Calculated properties

| formula | space group | functional | crystallographic density Dx [g/cm^3] | average nearest-neighbour interatomic distance [Å] | lattice parameter a [Å] | cell length c [Å] | average distance from the K site to its 4 nearest neighbors [Å] |
|---|---|---|---|---|---|---|---|
| NaKHgTe2 | P-4m2 | DFT (PBEsol) | 4.723 | 3.070 | 5.131 | 6.915 | 3.281 |